Computed values

With r2SCAN+rVV10, we obtain for AlSiTe3 [P-31m, trigonal] an E_exf of 16.2 meV/Å^2, an exfoliation energy per atom of 66 meV atom⁻¹ and an exfoliation energy from a more stable stacking of 16.8 meV/Å^2. With DD-RSH-CAM, we obtain for a nitrogen substitutional on oxygen (N_O) in Ba6Sc2Al4O15 [P2/c, monoclinic] (2e site (0, 0.72, 0.25)) a (3+/2+) level relative to the valence band maximum of 2.13 eV, a (3+/2+) level's depth below the conduction band minimum of 4.78 eV, a (0/1−) level relative to the valence band maximum of 3.51 eV and a (0/1−) level's depth below the conduction band minimum of 3.40 eV.